First-principles data

According to LDA, YAlN2 (P3m1) (+1.5% uniaxial strain along [1-100]) has a ΔE vs. the undeformed cell of 1.224 meV atom⁻¹ and a stress along the uniaxial loading direction (positive for tension) of 1.878 GPa.

According to PET-OMAD-S (machine-learned potential), CuSi2P3 (No. 44) (-2% biaxial strain parallel to (100)) has a ΔE vs. the undeformed cell of 7.399 meV atom⁻¹ and an average in-plane stress (tensile positive) of -3.385 GPa.

At the optB88-vdW level, ordered LiGaS1.5Se0.5 (No. 5) (under +6.75% shear between [001] and [010]) shows a ΔE vs. the undeformed cell of 7.171 meV atom⁻¹ and a tangential stress of 1.631 GPa.

At the PET-OMat-S (machine-learned potential) level, CaF2 (Fm-3m) (+3% biaxial strain in the (110) plane, other dimensions held) shows a ΔE vs. the undeformed cell of 13.19 meV atom⁻¹ and an average in-plane stress (tensile positive) of 4.661 GPa.

At the PET-OMAD-S (machine-learned potential) level, Hf2TiPt9 (No. 164) (-1.5% biaxial strain parallel to (0001)) shows a ΔE vs. the undeformed cell of 10.56 meV atom⁻¹ and an average in-plane stress (tensile positive) of -7.653 GPa.

At the r2SCAN level, Zn2Ga2O5 (No. 160) ((10-10) in-plane biaxial strain of +3%, no out-of-plane cell relaxation) (remark: doubtful: two programs disagree under PBEsol) shows a ΔE vs. the undeformed cell of 22.79 meV atom⁻¹.

According to r²SCAN+SOC, chalcopyrite AgInTe2 ((100) in-plane biaxial strain of -2.4%, no out-of-plane cell relaxation) has a ΔE vs. the undeformed cell of 11.52 meV atom⁻¹ and an average in-plane stress (tensile positive) of -2.384 GPa.

At the r2SCAN level, anatase TiO2 (ε_[100] = +1.5%, uniaxial) shows a ΔE vs. the undeformed cell of 1.921 meV atom⁻¹ and a stress along the uniaxial loading direction (positive for tension) of 3.614 GPa.

At the MACE-MPA-0 (machine-learned potential) level, LaNiPdAs2 (No. 119) (+0.5% biaxial strain parallel to (110)) shows a ΔE vs. the undeformed cell of 0.304 meV atom⁻¹ and an average in-plane stress (tensile positive) of 0.532 GPa.

According to AM05, ordered In0.25Ga0.75As (No. 25) (+1% biaxial strain parallel to (010)) has a ΔE vs. the undeformed cell of 1.905 meV atom⁻¹ and an average in-plane stress (tensile positive) of 1.178 GPa.

According to r2SCAN, Ga2AlBP4 (R3m) (-2.25% biaxial strain in the (11-20) plane) has a ΔE vs. the undeformed cell of 13.03 meV atom⁻¹ and an average in-plane stress (tensile positive) of -5.208 GPa.

At the r²SCAN+D3(BJ) level, MgTe (R-3m) (+1% biaxial strain in the (0001) plane, other dimensions held) shows a ΔE vs. the undeformed cell of 1.741 meV atom⁻¹ and an average in-plane stress (tensile positive) of 0.842 GPa.